formula; symmetry; case; functional; remark; result
gas-phase reaction Cu(hfac)2(CO) → Cu(hfac)2 + CO; -; hfac: hexafluoroacetylacetonato; PBE0-D3(BJ); "this method missed its lab check; a ligand is only loosely held"; "enthalpy of bond dissociation at 298 K 14.5 kJ/mol; ΔrS(298 K, 1 bar) 112 J/(mol K)"
reaction Si3H8* → SiH3SiHSiH3* + H* on Ru/Si-terminated CsCl-type RuSi(110) precovered with 1.2 dmbd per nm²; -; 1.7 nm² cell, dmbd: 2,3-dimethylbutadiene; r2SCAN+rVV10//rev-vdW-DF2; "the same calculation in rev-vdW-DF2 missed its lab check on clean surfaces' barriers; the surface itself rearranges"; E_a,app (from the gas-phase reactant) -3.25 eV
elementary step TiNF* → TiF* + N* over the TiN(100) facet terminated by both nitrogen and titanium; -; -; harmonic transition-state theory on r2SCAN+rVV10//rev-vdW-DF2; the same calculation in rev-vdW-DF2 missed its lab check on barriers; "200 °C forward rate constant, log10(k/s⁻¹) -20.4; 300 °C forward rate constant, log10(k/s⁻¹) -14.6; 400 °C forward rate constant, log10(k/s⁻¹) -10.6; log10 of the reverse rate coefficient in s⁻¹ per surface site at 300 °C, for unit coverages of the reacting species 12.9"
amorphous In-Ga-Zn oxide (In:Ga:Zn = 4:2:3); -; "O atom (bonded to 2 In and 1 Zn; 3.53 Å from the defect) at an O vacancy (charge +2; the missing O was bonded to 2 In and 1 Zn; nearest metals Zn at 2.0 Å, In at 2.4 Å, In at 2.6 Å, In at 3.1 Å and Zn at 3.1 Å)"; HSE06 on r2SCAN geometries; "such values missed their lab check; a learned potential made the glass"; oxygen-17 quadrupolar coupling C_Q 4.59 MHz
copper dialuminide (CuAl2); I4/mcm; chlorine interstitial (Cl_i), under 1 bar of Cl2, if no compound forms; r2SCAN meta-GGA; not checked against measurements; "base-10 logarithm of the solid solubility of chlorine at 100 °C in atoms per matrix atom -21.5; base-10 logarithm of the solid solubility of chlorine at 400 °C in atoms per matrix atom -14.1; base-10 logarithm of the solid solubility of chlorine at 800 °C in atoms per matrix atom -10.6"
aqueous Sc(OH)2(H2O)-NHSc(OH)2(H2O) + HF2⁻ reaction (Sc–N cleavage, ScN cluster model); -; 3 further explicit waters, etchant at 1 mol/L, a path on which the metal first binds the new group; ωB97M-V/C-PCM//B3LYP-D4; "this method missed its lab check; includes the metal's uptake of water; the metal may hold too few waters; forms with a further bridge, which can be much lower, were left out"; ΔG_PC relative to isolated reactants (T = 25 °C) -170.5 kJ/mol
clean cubic TaN(100) in a distorted geometry; -; "F atom (bonded to Ta of the surface; one of 2 alike) of reacted octafluorocyclobutane (split into C4F6 (on Ta) and 2 × F (on Ta)), coverage 0.65 per nm²"; PBEsol ΔSCF on r2SCAN+rVV10 geometries; "not checked against measurements; the thin slab distorts; the surface is metastable, as it has a lower form; the slab is probably too thin, so it may be 0.4 eV off; other products may be lower"; chemical shift of the fluorine 1s binding energy relative to fluorine bonded to carbon in C4F8 vapour, corrected by adding the work function of the adsorbate-free surface -6.83 eV
MgZn2-type ScOs2; -; -; RPBE; not checked against measurements; "square of the intraband plasma energy along the a axis 9.22 eV²; squared Drude plasma frequency (ħω_p)² along c 28.5 eV²"
monoclinic gallia; -; iron substitutional on gallium (Fe_Ga), octahedral Ga site, charge +2, 3 unpaired electrons, no free-carrier scattering, 1e20 defects/cm³, averaged over directions; HSE06 (partly with r2SCAN force constants) + T-matrix and Boltzmann transport; "the same calculation in r2SCAN missed its lab check on dopants that give free carriers; the defect's scattering is probably a little low; leaves out scattering by the defect's spin or reorientation; the change in the bonds probably reaches beyond the atoms calculated"; "thermal conductivity (lattice part, 200 K) 22.6 W/m·K; thermal conductivity (lattice part, 400 K) 10.7 W/m·K; thermal conductivity (lattice part, 600 K) 7.15 W/m·K"
gas-phase dissociative electron attachment e⁻ + ZnCl(OEt) → Zn(OEt)⁻ + Cl; -; -; B2GP-PLYP-D3(BJ)//ωB97X-D3(BJ); not checked against measurements; thermodynamic threshold energy at 0 K 2.77 eV
4H-carborundum; -; migration of the chlorine interstitial, path: the lowest for long-range travel within one plane, charge +1; HSE06 hybrid DFT; not checked against measurements; "E_mig 2.12 eV; activation volume for migration (positive when the barrier increases with pressure) 1.9 Å3; strain derivative of the migration barrier for biaxial strain in the (001) plane (tensile positive) -338 meV/%; lowest (signed) strain coefficient of the migration energy among orientations, under uniaxial tension along [100] -199 meV/%; upper limit over orientations of the slope of hopping barrier versus tensile strain, uniaxial loading along [100] -4 meV/%"
ZrIrSi; Pnma; r2SCAN structure, axes b < a < c; r2SCAN with spin–orbit coupling + Boltzmann transport with a constant mean free path; "the same calculation in r2SCAN missed its lab check; the mean Hall coefficient's sign depends on the scattering that is assumed"; "n_H(295 K) from the magnitude of the mean Hall coefficient 11.2 ×10²² cm⁻³; μ_H(295 K) per nm of mean free path 0.283 cm2/V·s"
adsorbed titanium atom on freestanding single-layer arsenene (β phase); -; -; HSE06 hybrid DFT; "depends on the cell's size; not checked against measurements"; binding energy of the free neutral atom to the sheet (positive if bound) 3.12 eV
substrate-free HfO2 film 7 cation layers thick, cut parallel to the (100) plane of the antipolar Pbca crystal; -; indexed on a 10.0 × 5.2 × 5.0 Å cell, bare; r2SCAN+rVV10; not checked against measurements; "effective coordination number CN_eff for cation plane 1, starting from the termination with the higher vacuum level 5.4; effective coordination number CN_eff for cation plane 2, starting from the termination with the higher vacuum level 6.8; effective coordination number CN_eff for cation plane 3, starting from the termination with the higher vacuum level 6.9; effective coordination number CN_eff for cation plane 4, starting from the termination with the higher vacuum level 6.9; effective coordination number CN_eff for cation plane 5, starting from the termination with the higher vacuum level 6.9; effective coordination number CN_eff for cation plane 6, starting from the termination with the higher vacuum level 6.9"
P21/c Hf0.5Zr0.5O2 co-doped with 12.5% La and 6.25% Ge on the cation sublattice, charge-compensated by vacancies on 3.12% of O sites; -; stress-free, one quasi-random Hf13Zr13La4Ge2O62 cell; r2SCAN+rVV10; not checked against measurements; "Hill-averaged bulk modulus 175 GPa; Hill-averaged shear modulus 83 GPa"
bare copper(111); -; "reaction [C2H3O2]* + HfCp(NMe2)3 → NMe2* + [C2H3O2]Hf(C5H5)(NMe2)2* (HfCp(NMe2)3 = (cyclopentadienyl)tris(dimethylamido)hafnium) at a full inhibitor layer of acetic acid (bound by AcOH → C2H3O2* + ½ H2; 6.7 per nm²), less one molecule per cell,, 1.48 nm² cell"; r2SCAN+rVV10; an unconfirmed saddle; "q_Bader of the reacting Cu atom at the transition state 0.34 e; q_Bader of the reacting O atom at the transition state -1.30 e; q_Bader of the reacting Hf atom at the transition state 2.41 e; q_Bader of the reacting N atom at the transition state -1.10 e"
two-atom system of uncharged B and N in free space; -; lowest electronic state found, relative to the separate atoms; scalar-relativistic LDA; not checked against measurements; "V(r = 0.05 Å) 7370.1 eV; V(r = 0.07 Å) 4735.2 eV; V(r = 0.1 Å) 2866.0 eV; V(r = 0.125 Å) 2039.9 eV; V(r = 0.15 Å) 1511.3 eV; V(r = 0.2 Å) 891.7 eV"
gas-phase reaction SiCl3(CH2CH2CH3) + cyclo[CH2SiH2CH2SiH2] → SiCl2(CH2CH2CH3)(CH2SiH2CH2SiH2Cl); -; "second reactant: a molecular model of a carbosilane ring of two Si; surface modeled: a low-k organosilicate"; ωB97M-V//ωB97X-D3(BJ); not checked against measurements; enthalpy of activation at 298 K (singlet pathway, from separated reactants) 170.2 kJ/mol
the reaction Mo(NH3)(Cp)* → Mo(Cp)* + NH3* on Mo/N-terminated β-Mo2N(001); -; -; optB88-vdW//rev-vdW-DF2; the same calculation in rev-vdW-DF2 missed its lab check; forward activation barrier from the adsorbed reactant 0.10 eV
zincblende gallium(III) phosphide; -; zinc substitutional on gallium (Zn_Ga), charge -1, no free-carrier scattering, 1e20 defects/cm³; HSE06 (partly with r2SCAN force constants) + T-matrix and Boltzmann transport; "the same calculation in r2SCAN missed its lab check on dopants that give free carriers; the defect's scattering is probably a little low"; "mean defect-induced phonon scattering rate at 0.5 THz 0.0013 ns⁻¹; mean defect-induced phonon scattering rate at 1 THz 0.022 ns⁻¹; mean defect-induced phonon scattering rate at 1.5 THz 0.13 ns⁻¹; mean defect-induced phonon scattering rate at 2 THz 0.68 ns⁻¹; mean defect-induced phonon scattering rate at 3 THz 13 ns⁻¹"
hydroxylated α-Al2O3(0001), with 15.3 bridging OH per nm²; -; "reaction O-H* + (O)2Hf(NEtMe)2* → (O)3Hf(NEtMe)* + HNEtMe (later ligand exchange; following O-H* + Hf(NEtMe)4 → O-Hf(NEtMe)3* + HNEtMe and then O-H* + O-Hf(NEtMe)3* → (O)2Hf(NEtMe)2* + HNEtMe; the grafted Hf is bonded to two O and one OH of the surface), 1.37 nm² cell"; r2SCAN+rVV10; not checked against measurements; "E_rxn to fully separated products 0.10 eV; ΔE(ads. products), pre-desorption reaction energy -0.91 eV; product desorption energy 1.00 eV"
Si4O5N2/Si(001) interface; -; "Si atom (bonded to 2 O at 1.64 to 1.66 Å and 2 Si at 2.42 to 2.45 Å; 0.7 Å from the defect's centre; at the interface) at a Si vacancy (charge -2; 0.6 Å into the Si from the interface) in a stack"; HSE06 ΔSCF; "atoms' shifts narrowly missed their lab check; one small model of the interface; atoms move off their sites; the frozen core made Si's shifts 12% too large in test molecules"; Si 2p BE shift vs. the same atom without the defect 1.06 eV
diamond-cubic germanium; -; iron interstitial (Fe_i), charge +1, 3 unpaired electrons, no free-carrier scattering, 1e20 defects/cm³; HSE06 (partly with r2SCAN force constants) + T-matrix and Boltzmann transport; "the same calculation in r2SCAN missed its lab check on dopants that give free carriers; leaves out scattering by the defect's spin or reorientation; rough, as its electronic state depends on the k-points; rough, as an atom is too loosely held to be harmonic"; "thermal conductivity (lattice part, 200 K) 52.5 W/m·K; thermal conductivity (lattice part, 400 K) 30.2 W/m·K; thermal conductivity (lattice part, 600 K) 21.4 W/m·K"
SiHCl* → SiH* + Cl* on the Si-terminated tetragonal MoSi2(112) surface; -; -; rev-vdW-DF2; this method missed its lab check; forward activation barrier from the adsorbed reactant 0.25 eV